Simulation summary

- reduced-density amorphous InGaZnO4 (ρ = 5.53 g cm⁻³), O atom (bonded to 1 Ga and 3 Zn; 3.14 Å from the defect) at an O vacancy holding one H (charge +1; as H on metal; the missing O was bonded to 1 In, 1 Ga and 1 Zn; nearest metals Zn at 1.9 Å, In at 2.1 Å, Ga at 2.7 Å, Zn at 3.4 Å and Zn at 3.4 Å): r²SCAN (remark: not checked against measurements; a learned potential made the glass; includes a lasting rearrangement of the glass; without the cell's charged background, about 0.2 eV higher per unit of positive charge; with the core hole its sign may differ) initial-state O 1s binding-energy shift (relative to its element's mean in the defect-free film) 0.85 eV, initial-state O 1s binding-energy shift (relative to the same atom without the defect) 0.28 eV
- isolated neutral H–Ga atom pair, for the lowest-energy unrestricted determinant found: scalar-relativistic ωB97M-V (remark: unlike r2SCAN's) net number of unpaired spins (0.6 Å apart) 0.00
- amorphous SiO2 with an areal OH density of 4.1 groups/nm², reaction O-H* + (O)2GaEt* → (O)3Ga* + C2H6 (later ligand exchange; following O-H* + GaEt3 → O-GaEt2* + C2H6 and then O-H* + O-GaEt2* → (O)2GaEt* + C2H6; the grafted Ga is bonded to two O of the surface), 1.45 nm² supercell: ωB97M-V//r2SCAN+rVV10 (remark: not checked against measurements; may be largely strain; one patch of a glass that a learned potential made) reaction energy (to the separated products) 1.06 eV, reaction energy (to the adsorbed products, before desorption) 0.70 eV, desorption energy of the gaseous product 0.36 eV
- otherwise H-covered Si(110), band of the Si-H stretch of SiH bonded to Si (one mode per cell) at the reacting site after the step Si2H5* → SiH* + SiH4(g) (at two bonded surface atoms (Si-Si2H5 and Si-H)), 1.3 nm² cell: GGA-PBEsol (remark: not checked against measurements; the product may have lower forms) infrared intensity (per cell, field normal to the surface) 1.6 km/mol
- the reaction Ru(dmpd)2* → Ru(CH3C(CH)CHC(CH2)CH3)(dmpd)* + H* on Ru(0001), dmpd: 2,4-dimethylpentadienyl: harmonic transition-state theory on RPBE//rev-vdW-DF2 (remark: the barrier may be too low, as DFT didn't follow the whole path; no saddle, as the path falls straight to the products) log10 of the backward rate constant in s⁻¹ (300 °C, per site at unit coverages) -7.7, log10 of the reaction probability per collision from the gas (300 °C) -16.5
- amorphous multicomponent oxide with In, Ga and Zn cations in a mole ratio of 1:3:2, Ga atom (bonded to 4 O; 3.13 Å from the defect) at interstitial H (charge -1; as a hydroxyl; nearest metals Zn at 2.4 Å, Zn at 2.5 Å, Zn at 2.8 Å, In at 2.9 Å and Ga at 2.9 Å): r²SCAN (remark: not checked against measurements; a learned potential made the glass; metals trap two of the electrons, and in HSE06 such forms are almost never as stable as charge +1; without the cell's charged background, about 0.2 eV higher per unit of positive charge; with the core hole its sign may differ) initial-state Ga 1s binding-energy shift (relative to its element's mean in the defect-free film) 0.12 eV, initial-state Ga 1s binding-energy shift (relative to the same atom without the defect) 0.06 eV
- a-HfO2 slab with 6.7 surface OH per nm², reaction Hf(NMe2)4 → HfC8H24N4(H)* (in which the surface's O-H bond parts, with what it took from the surface in brackets; Hf(NMe2)4 = tetrakis(dimethylamido)hafnium) at a full inhibitor layer of hexamethyldisilazane (bound by SiMe3(NHSiMe3) + H* → SiC3H9* + SiC3H11N; 2.5 per nm²), cell footprint 1.19 nm², gas pressure set to 10 Pa: transition-state theory on optB88-vdW//r2SCAN+rVV10 (remark: not checked against measurements; one patch of a glass that a learned potential made; with estimated vibrations) Arrhenius activation energy of the reaction from the adsorbed state (250 °C) 0.27 eV, log10 of the rate constant of the reaction from the adsorbed state in s⁻¹ (250 °C) 8.2, log10 of the forward rate per site in s⁻¹, ignoring the reverse reaction (250 °C) 0.3
- reaction RhCp(CO)2(g) + 1/2 H2(g) → Rh(s) + CpH(g) + 2 CO(g): ωB97M-V with measured sublimation enthalpies (remark: this method missed its lab check) reaction enthalpy at 298 K 0.26 eV
- 6-atom copper cluster adsorbed on the hydrogen-passivated Si0.5Ge0.5(100)-(2×1) surface (one H on every dimer atom), without surface reaction: r2SCAN+rVV10 (remark: this method missed its lab check; a larger cell may hold a lower, longer shape; rests on an intact structure that is metastable against reacting with the surface; the flat form isn't level) energy of the heaped or upright form less the flat-lying form -0.23 eV
- thermal ALD of molybdenum films on Mo(110) from Mo(PF3)6, with (CH3)2NNH2 as the second reactant, doses: 10 Pa for 2 s then 100 Pa for 10 s, with 5 s purges: a mean-field microkinetic model on optB88-vdW//rev-vdW-DF2 (worse than guessing on published processes) (remark: this model missed its lab check; saturation is unsure, as dense layers rebuild the surface; no growth of Mo, with solid C favoured; that may be false, as this functional puts deposition too far uphill) net Mo growth per cycle (100 °C) 0.00 atoms/nm², net Mo growth per cycle (200 °C) 0.00 atoms/nm², net Mo growth per cycle (300 °C) 0.00 atoms/nm², net Mo growth per cycle (400 °C) 0.00 atoms/nm²
- w-GaN:Lu with Lu at 8.33% of cation sites, σ = 0, Ga44Lu4N48 SQS (one configuration), homogeneous P reversal, wurtzite → h-BN-like → inverted wurtzite: r²SCAN (remark: not checked against measurements) switching barrier 422.9 meV per formula unit, energy of the reversed state relative to the start, with the dopants left in place 0.1 meV per formula unit, spontaneous polarization (half the charge switched along c) 128.2 μC/cm²
- w-ZnO:Mg with Mg at 66.7% of cation sites, (0001) film, 0% biaxial strain, one Mg32Zn16O48 SQS, single-domain: GGA-PBEsol (remark: not checked against measurements) piezoelectric constant e33 1.61 C/m², piezoelectric constant e31 -0.66 C/m², piezoelectric constant e15 -0.43 C/m², piezoelectric constant e31,f of a clamped film -1.66 C/m²
- alpha-aluminium oxide in R-3c, gallium-fluorine pair (Ga_Al–F_O), q = -1: r²SCAN Bader charge of O (one atom 5.1 Å from the defect's centre) -1.68 e
- gas-phase dissociative electron attachment e⁻ + ZnMe(NEtMe) → Zn(NEtMe) + CH3⁻: CCSD(T)//ωB97X-D3(BJ) (remark: not checked against measurements) thermochemical threshold energy at 0 K 3.29 eV
- P_Ni defect 1.4 Å beneath the Al-terminated (100) surface of NiAl: rev-vdW-DF2 (remark: metastable, as the impurity lies over 1 eV lower away from the site) height of P above the clean surface's top atoms -1.64 Å, displacement of P from the lattice site 0.35 Å, distance from P to the nearest Ni 2.42 Å, distance from P to the nearest Al 2.45 Å, Bader charge of P -1.85 e, largest displacement of a host atom 0.26 Å
- tantalum metal in Im-3m, freestanding NW (wire axis ∥ [110], D = 0.63 nm), longitudinal transport at 300 K, 8 atoms per period: PBEsol on rescaled r2SCAN geometries (remark: not checked against measurements; functionals differ widely on its moments; its moments gain little, and may vanish with more k-points) ballistic conductance (Fermi level shifted by -0.2 eV) 5.98 G₀, ballistic conductance (Fermi level shifted by -0.1 eV) 5.57 G₀, ballistic conductance (Fermi level shifted by +0.1 eV) 5.56 G₀, ballistic conductance (Fermi level shifted by +0.2 eV) 5.52 G₀